Simulation summary

Task: estimate the r2SCAN with HSE06 band edges result for a film of TaNi2Ga on H-terminated diamond(111) (remark: this method failed its lab check).
Answer: barrier height Φ_Bn 4.79 eV and barrier height Φ_Bp 0.50 eV

Task: estimate the DFT-HSE06 result for Al_Si substitutional impurity at the Sc3Si5(11-20)∥Si(001) interface (1.12·10¹⁴ at./cm²) (remark: a nearly equal site gives another shift; an idealized interface; the same calculation in r2SCAN failed its lab check).
Answer: energy difference ΔE for Si-site substitution in bulk-like Si, measured from the main interface site 1.25 eV, energy difference ΔE (substitutional site in the 3rd Si atomic plane minus main interfacial site) 0.46 eV, site energy w.r.t. the main interface site (substitutional, 1st Si atomic layer) 0.00 eV, relative energy ΔE at the substitutional Si site in the third atomic layer of Sc3Si5 (main interface site taken as zero) 0.11 eV and energy change on moving the impurity from the main interface site to the Si site in the bulk of Sc3Si5 -0.17 eV

Task: estimate the r2SCAN+rVV10 result for a film of cubic Laves phase LuIr2(100) on cubic antiperovskite K3OI(100) (remark: this method failed a lab check: work of separation).
Answer: interface separation energy 2.33 J/m²

Q: What does r2SCAN+rVV10 give for the baddeleyite-type zirconia(−111)/calcium(001) interface?
A: The interfacial distance is 1.45 Å.

Q: What does r2SCAN+rVV10 give for a film of trigonal SrMg2As2(0001) on trigonal GST(0001)?
A: The interface separation energy is 0.48 J/m², the shortest nearest-neighbour distance across the interface is 2.98 Å and the interface dipole potential is -0.53 eV.

Q: What does r2SCAN+rVV10 give for a film of H-phase Ti2AlN(0001) on titanium dioxide (101) [I41/amd] (remark: this method failed a lab check: work of separation)?
A: The interface separation energy is 3.15 J/m².

Q: What does r2SCAN+rVV10 with HSE06 band edges give for the cubic YPt3(111)/cubic strontium sulfide (100) contact (remark: this method failed a lab check: a barrier's change between two metals on one substrate)?
A: The barrier height Φ_Bn is 0.84 eV and the barrier height Φ_Bp is 2.57 eV.

Task: estimate the r2SCAN+rVV10 result for cobalt disilicide (111)/monolayer gallium selenide.
Answer: unrelaxed work of adhesion 0.348 J/m², interlayer distance 3.108 Å, contact work function 5.236 eV and sheet-induced vacuum level shift -0.159 eV